First-principles data

| Formula | Symmetry | System | Method | Result |
|---|---|---|---|---|
| Pt₉AlSn₂ | P4/mmm | - | r²SCAN | mean density of states in a window of roughly ±0.4 eV centred on EF 0.388 states/eV per atom |
| GdPdBi | P4/nmm | - | SCAN+rVV10 | mean density of states in a window of roughly ±0.4 eV centred on EF 0.605 states/eV per atom; spin polarization ratio near the Fermi energy -31.10 %; maximum local spin moment 6.991 μ_B |
| Rh₃Ni₃Ru₂Al₈ | P4/mmm | - | r²SCAN | mean density of states in a window of roughly ±0.4 eV centred on EF 0.327 states/eV per atom; shear modulus (VRH average) 105.6 GPa; Hill Young's modulus EH 269.8 GPa; elastic stiffness constant C11 357.9 GPa; elastic stiffness constant C12 100.2 GPa; elastic stiffness constant C13 145.0 GPa |
| Y₂Co₄SiGe | Amm2 | spin-restricted | r²SCAN | mean density of states in a window of roughly ±0.4 eV centred on EF 0.710 states/eV per atom; ΔE vs. the FM-initialized calculation 67.70 meV per Co atom |